gaseous AlMe2(CF3), name: dimethyl(trifluoromethyl)aluminium / ωB97M-V//ωB97X-D3(BJ) / Al 3p character of the added electron's orbital in the geometry-optimised anion: 55 % / Al 3s character of the added electron's orbital in the geometry-optimised anion: 19 % / C 2p character of the added electron's orbital in the geometry-optimised anion: 6 % / H 1s character of the added electron's orbital in the geometry-optimised anion: 6 % / proportion of the added electron's orbital lying outside the occupied shells of the free atoms at the optimized anion geometry: 10 % / RMS radius of the excess-electron orbital in the relaxed anion: 2.2 Å
gaseous AlMe2(OMe), name: methoxodimethylaluminium / ωB97M-V//ωB97X-D3(BJ) (remark: the ion is at best metastable) / Al 3p character of the added electron's orbital in the geometry-optimised anion: 44 % / Al 3s character of the added electron's orbital in the geometry-optimised anion: 17 % / H 1s character of the added electron's orbital in the geometry-optimised anion: 7 % / C 2p character of the added electron's orbital in the geometry-optimised anion: 5 % / C 2s character of the added electron's orbital in the geometry-optimised anion: 4 % / proportion of the added electron's orbital lying outside the occupied shells of the free atoms at the optimized anion geometry: 19 %
gaseous AlH2(hmds), name: (bis(trimethylsilyl)amido)dihydridoaluminium / ωB97M-V//ωB97X-D3(BJ) / Al 3p character of the added electron's orbital in the geometry-optimised anion: 68 % / Al 3s character of the added electron's orbital in the geometry-optimised anion: 14 % / H 1s character of the added electron's orbital in the geometry-optimised anion: 8 % / N 2p character of the added electron's orbital in the geometry-optimised anion: 4 % / RMS radius of the excess-electron orbital in the relaxed anion: 2.2 Å
gaseous AlH(iBu), name: hydrido(isobutyl)aluminium / ωB97M-V//ωB97X-D3(BJ) / Al 3p character of the added electron's orbital in the geometry-optimised anion: 47 % / Al 3s character of the added electron's orbital in the geometry-optimised anion: 30 % / H 1s character of the added electron's orbital in the geometry-optimised anion: 9 % / C 2p character of the added electron's orbital in the geometry-optimised anion: 7 % / proportion of the added electron's orbital lying outside the occupied shells of the free atoms at the optimized anion geometry: 5 % / RMS radius of the excess-electron orbital in the relaxed anion: 2.1 Å
gaseous AlMeEt, name: ethyl(methyl)aluminium / ωB97M-V//ωB97X-D3(BJ) / Al 3p character of the added electron's orbital in the geometry-optimised anion: 37 % / Al 3s character of the added electron's orbital in the geometry-optimised anion: 32 % / C 2p character of the added electron's orbital in the geometry-optimised anion: 11 % / H 1s character of the added electron's orbital in the geometry-optimised anion: 6 % / C 2s character of the added electron's orbital in the geometry-optimised anion: 4 % / proportion of the added electron's orbital lying outside the occupied shells of the free atoms at the optimized anion geometry: 10 %
gaseous AlMe(PH3), name: methyl(phosphine)aluminium / ωB97M-V//ωB97X-D3(BJ) (remark: more diffuse functions might bind the anion more; the ion is at best metastable) / Al 3p character of the added electron's orbital in the geometry-optimised anion: 66 % / H 1s character of the added electron's orbital in the geometry-optimised anion: 16 % / P 3p character of the added electron's orbital in the geometry-optimised anion: 12 % / proportion of the added electron's orbital lying outside the occupied shells of the free atoms at the optimized anion geometry: 7 % / RMS radius of the excess-electron orbital in the relaxed anion: 2.6 Å
gaseous AlMe2I, name: iododimethylaluminium / ωB97M-V//ωB97X-D3(BJ) / Al 3p character of the added electron's orbital in the geometry-optimised anion: 46 % / Al 3s character of the added electron's orbital in the geometry-optimised anion: 22 % / I 5p character of the added electron's orbital in the geometry-optimised anion: 7 % / C 2p character of the added electron's orbital in the geometry-optimised anion: 6 % / H 1s character of the added electron's orbital in the geometry-optimised anion: 5 % / proportion of the added electron's orbital lying outside the occupied shells of the free atoms at the optimized anion geometry: 11 %
gaseous AlMe(iPr), name: isopropyl(methyl)aluminium / ωB97M-V//ωB97X-D3(BJ) / Al 3p character of the added electron's orbital in the geometry-optimised anion: 40 % / Al 3s character of the added electron's orbital in the geometry-optimised anion: 31 % / C 2p character of the added electron's orbital in the geometry-optimised anion: 12 % / H 1s character of the added electron's orbital in the geometry-optimised anion: 6 % / proportion of the added electron's orbital lying outside the occupied shells of the free atoms at the optimized anion geometry: 8 % / RMS radius of the excess-electron orbital in the relaxed anion: 2.2 Å
gaseous Al(O)H, name: hydridooxoaluminium / ωB97M-V//ωB97X-D3(BJ) / Al 3p character of the added electron's orbital in the geometry-optimised anion: 33 % / Al 3s character of the added electron's orbital in the geometry-optimised anion: 28 % / O 2p character of the added electron's orbital in the geometry-optimised anion: 18 % / H 1s character of the added electron's orbital in the geometry-optimised anion: 11 % / proportion of the added electron's orbital lying outside the occupied shells of the free atoms at the optimized anion geometry: 10 % / RMS radius of the excess-electron orbital in the relaxed anion: 2.1 Å
gaseous AlMePh, name: methyl(phenyl)aluminium / ωB97M-V//ωB97X-D3(BJ) / Al 3p character of the added electron's orbital in the geometry-optimised anion: 40 % / Al 3s character of the added electron's orbital in the geometry-optimised anion: 35 % / C 2p character of the added electron's orbital in the geometry-optimised anion: 10 % / C 2s character of the added electron's orbital in the geometry-optimised anion: 4 % / H 1s character of the added electron's orbital in the geometry-optimised anion: 4 % / proportion of the added electron's orbital lying outside the occupied shells of the free atoms at the optimized anion geometry: 7 %
gaseous AlMe2(vinyl), name: dimethyl(vinyl)aluminium / ωB97M-V//ωB97X-D3(BJ) (remark: the ion is at best metastable) / Al 3p character of the added electron's orbital in the geometry-optimised anion: 53 % / Al 3s character of the added electron's orbital in the geometry-optimised anion: 14 % / C 2p character of the added electron's orbital in the geometry-optimised anion: 10 % / H 1s character of the added electron's orbital in the geometry-optimised anion: 6 % / proportion of the added electron's orbital lying outside the occupied shells of the free atoms at the optimized anion geometry: 14 % / RMS radius of the excess-electron orbital in the relaxed anion: 2.6 Å
gaseous AlMe(NEtMe), name: (ethylmethylamido)(methyl)aluminium / ωB97M-V//ωB97X-D3(BJ) / Al 3p character of the added electron's orbital in the geometry-optimised anion: 38 % / Al 3s character of the added electron's orbital in the geometry-optimised anion: 37 % / C 2p character of the added electron's orbital in the geometry-optimised anion: 9 % / proportion of the added electron's orbital lying outside the occupied shells of the free atoms at the optimized anion geometry: 7 % / RMS radius of the excess-electron orbital in the relaxed anion: 2.1 Å
gaseous Al(CF3)Cl2, name: dichloro(trifluoromethyl)aluminium / ωB97M-V//ωB97X-D3(BJ) / Al 3p character of the added electron's orbital in the geometry-optimised anion: 36 % / Al 3s character of the added electron's orbital in the geometry-optimised anion: 32 % / Cl 3p character of the added electron's orbital in the geometry-optimised anion: 15 % / proportion of the added electron's orbital lying outside the occupied shells of the free atoms at the optimized anion geometry: 9 % / RMS radius of the excess-electron orbital in the relaxed anion: 1.9 Å
gaseous AlMe2(OSiMe3), name: dimethyl(trimethylsiloxo)aluminium / ωB97M-V//ωB97X-D3(BJ) (remark: the ion is at best metastable) / Al 3p character of the added electron's orbital in the geometry-optimised anion: 47 % / Al 3s character of the added electron's orbital in the geometry-optimised anion: 18 % / H 1s character of the added electron's orbital in the geometry-optimised anion: 6 % / C 2p character of the added electron's orbital in the geometry-optimised anion: 5 % / C 2s character of the added electron's orbital in the geometry-optimised anion: 4 % / proportion of the added electron's orbital lying outside the occupied shells of the free atoms at the optimized anion geometry: 15 %
gaseous AlMe2(NCO), name: (isocyanato)dimethylaluminium / ωB97M-V//ωB97X-D3(BJ) / Al 3p character of the added electron's orbital in the geometry-optimised anion: 50 % / Al 3s character of the added electron's orbital in the geometry-optimised anion: 20 % / C 2p character of the added electron's orbital in the geometry-optimised anion: 7 % / H 1s character of the added electron's orbital in the geometry-optimised anion: 6 % / proportion of the added electron's orbital lying outside the occupied shells of the free atoms at the optimized anion geometry: 12 % / RMS radius of the excess-electron orbital in the relaxed anion: 2.3 Å
gaseous AlMe(NiPr2), name: (diisopropylamido)(methyl)aluminium / ωB97M-V//ωB97X-D3(BJ) / Al 3p character of the added electron's orbital in the geometry-optimised anion: 40 % / Al 3s character of the added electron's orbital in the geometry-optimised anion: 36 % / C 2p character of the added electron's orbital in the geometry-optimised anion: 9 % / proportion of the added electron's orbital lying outside the occupied shells of the free atoms at the optimized anion geometry: 6 % / RMS radius of the excess-electron orbital in the relaxed anion: 2.1 Å
gaseous Al(nPr)Cl2, name: dichloro(propyl)aluminium / ωB97M-V//ωB97X-D3(BJ) / Al 3p character of the added electron's orbital in the geometry-optimised anion: 41 % / Al 3s character of the added electron's orbital in the geometry-optimised anion: 27 % / Cl 3p character of the added electron's orbital in the geometry-optimised anion: 12 % / C 2p character of the added electron's orbital in the geometry-optimised anion: 7 % / proportion of the added electron's orbital lying outside the occupied shells of the free atoms at the optimized anion geometry: 9 % / RMS radius of the excess-electron orbital in the relaxed anion: 2.1 Å
gaseous AlMe2(SiMe3), name: dimethyl(trimethylsilyl)aluminium / ωB97M-V//ωB97X-D3(BJ) / Al 3p character of the added electron's orbital in the geometry-optimised anion: 63 % / Al 3s character of the added electron's orbital in the geometry-optimised anion: 11 % / H 1s character of the added electron's orbital in the geometry-optimised anion: 6 % / C 2p character of the added electron's orbital in the geometry-optimised anion: 4 % / proportion of the added electron's orbital lying outside the occupied shells of the free atoms at the optimized anion geometry: 9 % / RMS radius of the excess-electron orbital in the relaxed anion: 2.4 Å
gaseous AlH2(SiMe3), name: dihydrido(trimethylsilyl)aluminium / ωB97M-V//ωB97X-D3(BJ) / Al 3p character of the added electron's orbital in the geometry-optimised anion: 78 % / Al 3s character of the added electron's orbital in the geometry-optimised anion: 8 % / RMS radius of the excess-electron orbital in the relaxed anion: 2.3 Å
gaseous AlMe(Me-amd), name: (N,N'-dimethylacetamidinato)(methyl)aluminium / ωB97M-V//ωB97X-D3(BJ) / Al 3p character of the added electron's orbital in the geometry-optimised anion: 42 % / Al 3s character of the added electron's orbital in the geometry-optimised anion: 32 % / C 2p character of the added electron's orbital in the geometry-optimised anion: 10 % / H 1s character of the added electron's orbital in the geometry-optimised anion: 4 % / proportion of the added electron's orbital lying outside the occupied shells of the free atoms at the optimized anion geometry: 8 % / RMS radius of the excess-electron orbital in the relaxed anion: 2.3 Å
gaseous AlMe2(SiH3), name: dimethyl(silyl)aluminium / ωB97M-V//ωB97X-D3(BJ) / Al 3p character of the added electron's orbital in the geometry-optimised anion: 57 % / Al 3s character of the added electron's orbital in the geometry-optimised anion: 14 % / H 1s character of the added electron's orbital in the geometry-optimised anion: 10 % / proportion of the added electron's orbital lying outside the occupied shells of the free atoms at the optimized anion geometry: 11 % / RMS radius of the excess-electron orbital in the relaxed anion: 2.4 Å